Formula & Symmetry & System & Theory & Remark & Result \\
\hline
3C-SiC & F-43m & B on Si's site next to C on Si's site, 3C polytype, charge 0, Cs symmetry, local vibrational mode: the highest of 6, mostly of atoms other than the defect's C and B, in a phonon gap & RPBE at r2SCAN's lattice & its lab check passed, but had no case like this & vibrational frequency in the harmonic approximation 712 cm-1 \\
non-crystalline In–Ga–Zn oxide with [In]:[Ga]:[Zn] = 3:1:1 & - & O atom (bonded to 1 In and 3 Ga at 1.91 to 2.33 Å), melt-quench model no. 8, without defects & HSE06 on r2SCAN geometries & such values missed their lab check; a learned potential made the glass & electric quadrupole coupling constant C_Q of the O-17 nucleus 3.41 MHz \\
Si2H6(a) → SiH3SiH2(a) + H(a) on Si-terminated NbSi2(10-12) predosed to a coverage of 6.5 Br atoms/nm² & - & A = 1.53 nm² & optB88-vdW//rev-vdW-DF2 & the same calculation in rev-vdW-DF2 missed its lab check on clean surfaces' barriers; the surface itself rearranges; an adsorbed state may be short-lived; the saddle has no imaginary mode on a rigid slab; DFT didn't follow the whole path & forward activation barrier from the adsorbed reactant 0.81 eV \\
gas-phase dissociation B(iPr)3 → B(iPr)2 + iPr & - & - & r2SCAN-D4//ωB97X-D3(BJ) & not checked against measurements & BDE(0 K) 3.68 eV \\
wurtzite-type BeO with zinc substituted on 50% of the cation sites & - & zero external stress, single Be24Zn24O48 SQS cell, concerted ferroelectric switching via layered hexagonal geometry & DFT (PBEsol) & the same calculation in r2SCAN+rVV10 missed its lab check; real films switch at far lower fields & intrinsic coercive field from the maximum slope of the switching path, forward 31.8 MV/cm; intrinsic switching field from the maximum slope of the energy path, backward 32.2 MV/cm \\
non-crystalline In–Ga–Zn oxide with [In]:[Ga]:[Zn] = 2:3:1 & - & O atom (bonded to 1 In and 2 Ga; 2.82 Å from the defect) at interstitial H (charge -1; as a hydroxyl; nearest metals Ga at 2.4 Å, Zn at 2.6 Å, In at 2.8 Å, Ga at 3.0 Å and Ga at 3.1 Å) & LAK on r2SCAN geometries & such values missed their lab check; a learned potential made the glass; metals trap two of the electrons, and in HSE06 such forms are almost never as stable as charge +1; includes a lasting rearrangement of the glass & electric quadrupole coupling constant C_Q of the O-17 nucleus 3.36 MHz \\
niobium nitride (NbN) & Fm-3m & compression ∥ [100], all other σ_ij = 0 & r2SCAN meta-GGA & in r2SCAN the structure is unstable, or nearly so, even before it's strained & strain perpendicular to both the compression axis and [010] at 27% axial shortening 22.2 %; strain perpendicular to both the compression axis and [010] at 28% axial shortening 23.8 % \\
germanium-I & - & substitutional Re dopant, minimum-energy configuration at every charge state & HSE06 hybrid DFT & - & formation energy change ΔE_form at the VBM for defect charge -1 and a -1.5% hydrostatic change in cell volume -2 meV; formation energy change ΔE_form at the VBM for defect charge -1 and a +1.5% hydrostatic change in cell volume 3 meV; formation energy shift for q = -1 at E_F = E_V under -2% in-plane biaxial strain on (001), energetically preferred orientation -117 meV; formation energy shift for q = -1 at E_F = E_V under +2% in-plane biaxial strain on (001), energetically preferred orientation -180 meV; E_form(ε = -1%) − E_form(ε = 0), uniaxial σ ∥ [110], q = -1, E_F = E_V, lowest-energy orientation -71 meV; E_form(ε = +1%) − E_form(ε = 0), uniaxial σ ∥ [110], q = -1, E_F = E_V, lowest-energy orientation -44 meV \\
a single Cl adatom on bare GaN(10-10) & - & - & HSE06+D3(BJ)//r2SCAN+rVV10 & not checked against measurements & E_b of the adatom relative to the free atom (negative = bound) -2.861 eV \\
wurtzite AlN with Zn on 16.7% of the cation sites and Si on 16.7% of the cation sites & - & (0001) film at +3% biaxial strain, one quasi-random Al32Zn8Si8N48 cell, uniform polarization reversal through the layered hexagonal structure & r2SCAN+rVV10 & - & cell volume per cation at the saddle point 19.20 Å3; c/a ratio in the transition-state geometry 1.365; theoretical band gap (at the transition state) 2.8 eV \\
monoclinic hafnium oxide & - & In–vacancy complex (In_Hf–Vac_O), minimum-energy configuration at every charge state & HSEsol & not checked against measurements & (+/−) charge transition level above the VBM 3.54 eV; dε(+1/-1)/dP, referenced to the VBM 2 meV/GPa; rate of change with pressure of E_C − E_T for the (+1/-1) level 9 meV/GPa \\
SiGe:S (F-43m, N_S = 7.3×10²⁰ cm⁻³, 3.12% of Si sites) & - & alloy with chemical order, periodic uncharged dopants, r2SCAN-optimized lattice of the undoped material, site-symmetry group -43m, spin-orbit effects ignored & LAK on r2SCAN geometries & not checked against measurements; another form is close in energy, and other methods may prefer it; its carriers are neither clearly free nor bound & doping-induced valence band edge shift (aligned at the host cores) -0.100 eV; VBM spectral weight 96 %; proportion of the VBM wavefunction residing on S 1.7 % \\
the reaction Pt(MeCp)(CH3)3* + H* → Pt(CH3)3* + MeCpH* on Pt(111) & - & MeCpH: 1-methylcyclopentadiene & r2SCAN+rVV10//rev-vdW-DF2 & the same calculation in rev-vdW-DF2 missed its lab check; only an estimate, as no saddle converged & activation energy relative to the separately adsorbed reactants 0.72 eV \\
polar o-phase (Pca21) Hf0.5Zr0.5O2(001) with RuAl(110) top and bottom contacts shorted together & - & 8 cation planes thick, ordered alloy, CsCl-type RuAl strained to fit the film, abrupt single-domain model, polarization counted from cubic fluorite, with 1 O removed for each outermost cation at its top interface, polarized toward the top interface & LDA on r2SCAN+rVV10 geometries & not checked against measurements; a band edge may be pinned at the Fermi level & electron barrier shift ΔΦ_e at the upper interface (nonstoichiometric minus stoichiometric) -1.14 eV \\
a-InGaO (In:Ga = 2:1) & - & O atom (neighbours In at 2.02 Å (which has 5 O), In at 2.04 Å (5 O), In at 2.14 Å (6 O)), no defects, quench #6, broadening = 1 eV, energy calibrated to expt. ZnO peak & LAK with a full core hole on r2SCAN geometries & such values missed their lab check; a learned potential made the glass & onset energy of the oxygen K-edge NEXAFS spectrum at the 0.25 Mb level 531.28 eV; center of mass of the O K-edge XAS spectrum between 528 and 548 eV 538.26 eV; E_peak (O K-edge XAS, peak 1 of 4) 533.0 eV; energy of the 2nd of 4 peaks in the O K-edge XANES 536.6 eV; position of the 3rd of 4 oxygen K-edge X-ray absorption peaks 538.7 eV; position of the 4th of 4 absorption peaks at the O K edge 546.5 eV \\
amorphous InGaZnO4 with a surface OH density of 6.9 nm⁻² & - & band of the O-H stretch of weakly hydrogen-bonded OH bonded to Ga and In (one mode per cell) at the reacting site after the step O-H* + Si2Cl6 → O-Si(SiCl3)Cl2* + HCl (SiCl3 = trichlorosilyl), simulation cell of 1.2 nm² & r2SCAN+rVV10 & such values missed their lab check in r2SCAN+rVV10; one small patch, and a learned potential made the glass; the product may have lower forms & vibrational frequency in the harmonic approximation 3711 cm-1; harmonic wavenumber with deuterium substituted for hydrogen 2701 cm-1 \\
SrO & Fm-3m & cleavage on the (111) plane, cut between atomic planes 1.49 Å apart, with Sr outermost on one side and O on the other & HSE06 on r2SCAN geometries & not checked against measurements; may depend on the slab's thickness; may be of another magnetic state & relaxed W_sep (1×1 cell, total for the two surfaces) 6.61 J m-2 \\
gaseous Mo(CH3N(CH3)NH)I3 & - & - & PBE0-D3(BJ)//ωB97X-D3(BJ) & the singlet is spin-contaminated, so the true gap may be twice this & singlet–triplet splitting E(S) − E(T) 31.6 kJ mol⁻¹ \\
silicon-I & - & Sb–Zn complex (Sb_Si–Zn_Si), spin magnetic moments of 1 and 0 μB in charge states 0 and -1, respectively & HSE06 hybrid DFT & such energies were too low in their lab check & E_em^vert (e⁻ capture, initial q = 0) 0.69 eV; vertical electron photoionization energy of the defect in charge state -1 0.93 eV; vertical optical emission energy, defect to valence band, charge -1 before capture 0.21 eV; E_abs for hole photoemission to the valence band from q = 0 (vertical) 0.44 eV \\
α-quartz SiO2(0001) with a geminal silanol density of 9.7 nm⁻² & - & band of the O-H stretch of hydrogen-bonded OH bonded to Hf and Si (one mode per cell) at the reacting site after the step O-H* + HfCl4 → O-HfCl3* + HCl, simulation cell of 1.4 nm² & r2SCAN+rVV10 & such values missed their lab check in r2SCAN+rVV10; the product may have lower forms; rough for a hydrogen-bonded group & anharmonic wavenumber estimated from a Morse potential 3011 cm-1 \\
rhombohedral perovskite lanthanum aluminate & - & F–vacancy complex (F_O–Vac_La), charge -2, atom: O with 2 Al at 1.86 to 1.87 Å and 3 La at 2.53 to 2.66 Å, 2.7 Å from the defect & r2SCAN ΔSCF & such values missed their lab check & O 1s BE shift vs. pristine crystal -0.45 eV; initial-state contribution to the O 1s core-level shift relative to the perfect crystal -0.55 eV; final-state relaxation contribution to the O 1s BE shift from the perfect-lattice value 0.10 eV \\
ordered GeSe0.75S0.25 & P-1 & Te dopant on a S site, ordered phase of the alloy & HSE06 hybrid DFT & - & Te–Ge nearest-neighbour bond length for charge 0 2.71 angstrom; Te dopant offset from the lattice site at q = 0 0.17 angstrom \\
Mo diffusion along the symmetric tilt grain boundary of hcp Ru with boundary plane (10-13) and tilt axis [1-210] & - & - & RPBE & the same calculation in r2SCAN missed its lab check & solute segregation energy from the preferred site in bulk ruthenium (negative for binding) -0.23 eV \\
zirconium carbide (ZrC) & Fm-3m & vacancy-mediated migration of Sn, replacing zirconium, with a zirconium-site vacancy as its partner & RPBE on r2SCAN geometries & not checked against measurements & E_b(solute–vacancy), with E_b > 0 for attraction 2.49 eV \\